Computed values

compound  symmetry  method  remark  net spin moment [μ_B/atom]
TmAg2In  Fm-3m  DFT-PBE  4f moments left out  0.00
BaFeI4  P21/m  DFT-r2SCAN  -  0.00
Ba2Pd  No. 164  r2SCAN+rVV10  -  0.00
La2MnPtO6  P21/c  r2SCAN+U  -  0.00
perovskite CaZrS3  Pnma  r2SCAN+rVV10  -  0.00
CuTa3S6  Cm  DFT-r2SCAN  -  0.00
KSrTiOsO6  No. 70  DFT-HSE06  -  0.00
Cs2FeScO4  C2  r2SCAN+U  -  0.00
Ta2Nb2Pd  Fmmm  DFT-r2SCAN  -  0.00
HfRuTe  No. 216  DFT-r2SCAN  -  0.00
CH3Br  Cmc21  r2SCAN+D4  -  0.00
FeGa4N5  C2  r2SCAN+rVV10  -  0.00
TlPrHgTe3  No. 160  r2SCAN+rVV10  4f moments left out  0.00
ZnMo2O4  No. 227  r2SCAN+U  -  0.00
Cs4Fe4O7Cl2  No. 147  DFT-PBE  -  0.00
Li3VS4  P-43m  r2SCAN+rVV10  -  0.00